Calculated properties

Q: What does TASK give for orthorhombic CSe<sub>2</sub> (Cmce) (at 4 GPa)?
A: The average electron effective mass is 0.67 mₑ.

Q: What does rev-vdW-DF2 give for trigonal HfSe<sub>10</sub>Sn<sub>2</sub>Zr<sub>2</sub> (P3m1) (remark: doubtful: the gap is so narrow that the bands may be inverted)?
A: The average electron effective mass is 0.42 mₑ.

Task: estimate the DFT-PBEsol result for tetragonal CsNSi (P4/nmm) (remark: doubtful: the cells may differ in a second way, such as a distortion that only some of them made, so their differences needn't come from the stated change).
Answer: average electron effective mass 1.82 mₑ

Q: What does HSE06+D3(BJ) give for monoclinic C<sub>6</sub>H<sub>10</sub>Se<sub>6</sub> (C2) (at 6 GPa)?
A: The average electron effective mass is 1.07 mₑ.

Task: estimate the DFT-r2SCAN result for monoclinic O<sub>8</sub>Pb<sub>5</sub>Sn<sub>3</sub> (Cm).
Answer: average electron effective mass 0.49 mₑ

Q: What does DFT-PBEsol give for FePSe (P21/c) (+0.75% uniaxial strain along [001]) (remark: doubtful: the gap is so narrow that the bands may be inverted)?
A: The average electron effective mass is 1.98 mₑ.

Task: estimate the mBJ result for trigonal Mg<sub>2</sub>O<sub>8</sub>P<sub>2</sub>Sr (P-3).
Answer: average electron effective mass 0.57 mₑ

Task: estimate the DFT (LDA) result for rhombohedral CdTe (R-3m).
Answer: average electron effective mass 0.12 mₑ
In the lab, CdTe (F-43m) shows an electron mass of 0.1 m_e (298 K).

Task: estimate the mTASK result for cubic O<sub>7</sub>Si<sub>2</sub>Y<sub>2</sub> (Fd-3m) (-0.5% strain applied along the [110] axis) (remark: doubtful).
Answer: average electron effective mass 1.46 mₑ

Task: estimate the TASK result for rhombohedral CuGaO<sub>6</sub>Si<sub>2</sub> (R3) (-1% biaxial strain parallel to (0001)).
Answer: average electron effective mass 0.42 mₑ

Q: What does HSE06+D3 give for tetragonal AsBrH<sub>4</sub> (P4/nmm) (with the lattice vectors of PH<sub>4</sub>Br)?
A: The average electron effective mass is 0.50 mₑ.

Q: What does DFT-r2SCAN give for triclinic BaCl<sub>5</sub>ILiY (P1)?
A: The average electron effective mass is 1.96 mₑ.

Task: estimate the DFT-PBEsol result for rhombohedral BiNaO<sub>6</sub>Sc<sub>2</sub> (R3).
Answer: average electron effective mass 0.65 mₑ

Q: What does r2SCAN+D3(BJ) give for Al5P2AsSb2 (Imm2) (remark: doubtful)?
A: The average electron effective mass is 0.29 mₑ.

Task: estimate the DFT-PBEsol result for monoclinic BeHgSe<sub>3</sub>Zn (Cm).
Answer: average electron effective mass 0.10 mₑ

Q: What does DFT (LDA) give for trigonal Be<sub>2</sub>Cd<sub>2</sub>SeTe<sub>3</sub> (P3m1)?
A: The average electron effective mass is 0.12 mₑ.

Q: What does MGGAC give for cubic LiRhSnTi (F-43m) (with the lattice vectors of LiZrRhSn) (remark: doubtful)?
A: The average electron effective mass is 1.81 mₑ.

Task: estimate the rVV10 result for monoclinic C<sub>8</sub>H<sub>20</sub>AuF<sub>6</sub>N<sub>4</sub>P (C2/m) (at 3 GPa) (remark: doubtful).
Answer: average electron effective mass 1.56 mₑ

Task: estimate the GAM result for monoclinic Mg<sub>2</sub>O<sub>7</sub>Ta<sub>2</sub> (C2/m).
Answer: average electron effective mass 1.96 mₑ

Task: estimate the DFT-r2SCAN result for monoclinic LiNaS<sub>4</sub>SbSc (P2/m).
Answer: average electron effective mass 0.82 mₑ

Q: What does DFT-r2SCAN give for monoclinic Al<sub>4</sub>AsSb<sub>3</sub> (Pc) (remark: doubtful)?
A: The average electron effective mass is 0.19 mₑ.

Task: estimate the mBJ result for Lu3AlO6 (R3) (at 9 GPa).
Answer: average electron effective mass 0.55 mₑ

Task: estimate the HSE06+D3(BJ) result for C4H8N10O8 (P-1) (remark: doubtful: the cell isn't fully relaxed).
Answer: average electron effective mass 4.61 mₑ

Q: What does DFT-PBEsol give for orthorhombic AlS (Pnnm)?
A: The average electron effective mass is 0.93 mₑ.